Calculated properties

According to DD-PBE0 on HSE06 geometries, Au on Ga's site in wurtzite GaN in P63mc (charge -1, spin 1/2, about C3v symmetry, nucleus: N with 3 Ga at 1.88 to 1.90 Å and 1 Au at 2.22 Å, 2.22 Å from the atom with the most spin, mean of 3 alike) has an isotropic ¹⁴N hyperfine coupling a of 3.05 MHz, an axial ¹⁴N hyperfine coupling b (A∥ = a + 2b) of 3.17 MHz, a quadrupole coupling eQVzz/h of ¹⁴N of 0.59 MHz and a net spin on the atom (in its Voronoi cell) of 0.059 electrons.
According to HSE06 on r²SCAN geometries, a Ga atom (bonded to 4 O; 2.70 Å from the defect) at an O vacancy holding two H (charge 0; as two H on metals; the missing O was bonded to 2 In and 1 Ga; nearest metals Ga at 1.7 Å, In at 2.2 Å, In at 2.2 Å, In at 3.6 Å and Ga at 3.7 Å) in amorphous InGaO_x (In/Ga = 1/1) (remark: such values missed their lab check; a learned potential made the glass) has a quadrupole coupling C_Q of ⁷¹Ga of -19.2 MHz.
At the PBEsol on HSE06 geometries level, a Mo interstitial defect in sapphire (alumina) (charge +1, spin 1/2, about Ci symmetry, nucleus: Mo with 6 O at 2.12 to 2.14 Å and 2 Al at 2.26 Å, part of the defect and with the most spin) shows a net spin on the atom (in its Voronoi cell) of 0.724 electrons.
At the rev-vdW-DF2 level, the reaction Zr(CH3)Cp2* → ZrCp2* + CH3* on Al-terminated D023-ZrAl3(110) (remark: this method puts whole depositions too far uphill) shows a reaction energy (each species adsorbed separately) of -0.02 eV.
According to HISS, N_Si near the nitrided SiO2/4H-SiC(11-20) interface (interface 1, 2.3 Å inside the 4H-SiC) (remark: one site in one model; includes a wider rearrangement of the stack; the same calculation in HSE06 missed its lab check) has a transition level above valence band of 4H-SiC (+1/0) of 1.99 eV.
At the optB88-vdW//rev-vdW-DF2 level, the reaction SiICH2CHCH2* → CH2CHCH2* + SiI* on Co/Si-terminated CoSi2(110) (remark: not checked against measurements; the surface itself rearranges) shows a reaction energy (each species adsorbed separately) of 0.26 eV.
According to ωB97M-V//r²SCAN+rVV10, the reaction O-H* + YCp3 → O-Y(C5H5)2* + CpH (first ligand exchange) on hydroxylated Y2O3 (bixbyite) (111), 3.1 bridging OH/nm^2 (cell cross-section 1.94 nm² parallel to the surface) (remark: not checked against measurements) has an adsorption energy before reaction (negative if bound) of -1.65 eV, a reaction energy (from the separated reactants to the separated products) of -0.75 eV, a reaction energy (from the separated reactants to the separated products, at the best site found) of -0.81 eV, a reaction energy (from the separated reactants to the adsorbed products, before desorption) of -1.26 eV and a desorption energy of the gaseous product of 0.51 eV.
According to DD-PBE0 on HSE06 geometries, a Mn dopant on a Si site in zinc blende Si0.5Ge0.5 (an ordered alloy, charge -1, spin 2, about Cs symmetry, nucleus: Ge with 3 Si at 2.37 to 2.38 Å and 1 Mn at 2.46 Å, 2.46 Å from the atom with the most spin) (remark: may be spin-contaminated) has a net spin on the atom (in its Voronoi cell) of 0.027 electrons.
According to PBEsol ΔSCF on r²SCAN+rVV10 geometries, a C atom (in C2H6Al; bonded to 3 H and Al) of the adsorbed product of the step AlHMe2 → AlMe2* + H* on clean Mo(110) surface (adsorbate coverage of 0.89 per nm²) (remark: not checked against measurements; the product may have lower forms) has a core-level C 1s binding-energy shift (relative to C bonded to 3 H and Al in gaseous AlHMe2, after adding the adsorbate-free surface's work function) of -1.61 eV.
At the B3LYP-D4/C-PCM level, the third transition state in the aqueous cleavage of the Si-P bond of SiF3-PH2 (a cluster model of phosphorus-doped silicon) by water (3 further explicit waters, in pure water, associative path; at this point: 2 H transfers) shows a Si-P distance (bond to the leaving group) of 2.290 Å and a magnitude of the imaginary frequency of 1088 cm-1.
At the PBEsol level, the band of the antisymmetric C-H stretch of CH3 bonded to N (the lower in wavenumber of 2 such; 6 modes per cell) at the reacting site after the step C-H* + Hf(NMe2)4 → C-Hf(NMe2)3* + HNMe2 on hydrogen-terminated diamond (111) surface with one H on each surface C (cell covering 0.9 square nanometres) (remark: the product may have lower forms) shows a harmonic wavenumber (intensity-weighted mean) of 2893 cm-1.
At the rev-vdW-DF2 level, CH3CHI adsorbed on Ir(111) precovered with 7.8 Cl per nm² (1.03 nm² cell) (remark: the search may have missed a lower arrangement of the layer) shows a shortest bond from adsorbate C to surface Ir of 2.10 Å, a shortest bond from adsorbate I to surface Ir of 2.65 Å, a longest C-H bond length within the adsorbate of 1.10 Å, a C-C bond length within the adsorbate of 1.52 Å and a C-I bond length within the adsorbate of 2.22 Å.
At the PBEsol ΔSCF on HSE06 geometries level, a Ga atom (bonded to 3 N at 2.17 to 2.27 Å; 0.0 Å from the defect's centre; 0.2 Å into the Al0.25Ga0.75N from the interface at the metal face (0001) of Al0.25Ga0.75N) at a Ga dangling bond (backed by three N) (charge -1; 0.2 Å into the Al0.25Ga0.75N from the interface at the metal face (0001) of Al0.25Ga0.75N) in a stack of Al0.25Ga0.75N/SiO2 heterostructure formed on the polar surfaces of Al0.25Ga0.75N (remark: atoms' shifts narrowly missed their lab check; one small model of the interface) shows a core-level Ga 2p binding-energy shift (relative to the same atom without the defect) of -1.32 eV, an initial-state part of the Ga 2p shift (relative to the same atom without the defect) of -1.04 eV and a final-state (screening) part of the Ga 2p shift (relative to the same atom without the defect) of -0.28 eV.
According to r²SCAN+rVV10, the reaction Ni* + F* + C2H6(g) → Ni(C2H5)* + HF(g) at a top Ni atom (originally bonded to 5 F) on NiF2 (110) surface (simulation cell with a 1.20 nm² cross-section parallel to the surface) (remark: not checked against measurements) has a reaction energy of the ligand's uptake of 2.26 eV.
According to ωB97X-D3(BJ), In(CH3)3 + HBr → In(CH3)2Br + CH4 (gas-phase protonolysis) has a In-C distance (reacting bond in the first reactant) of 2.15 Å, a In-C Mayer bond order (reacting bond in the first reactant) of 1.03, a Hirshfeld charge on the In in the first reactant of 0.60 e, a H-Br distance (reacting bond in the second reactant) of 1.42 Å and a H-Br Mayer bond order (reacting bond in the second reactant) of 0.99.
At the r²SCAN+rVV10 level, vacancy-compensated antipolar Pbca-Hf0.5Zr0.5O2 (6.25 cation% La, 3.12 cation% Ce, 1.56% of O sites vacant) (fully relaxed Zr15Hf14La2CeO63 supercell, one special quasi-random structure) (remark: not checked against measurements) shows an energy relative to the polar Pca21 phase of -7.1 meV per formula unit.